First-principles data

Task: estimate the r²SCAN result for a 2D sheet of ruthenium(III) iodide [P-31m] (1L nanosheet).
Answer: net magnetization 0.25 μB/atom

Task: estimate the r²SCAN result for NaTiAlTaO6 [R3].
Answer: net magnetization 0.10 μB/atom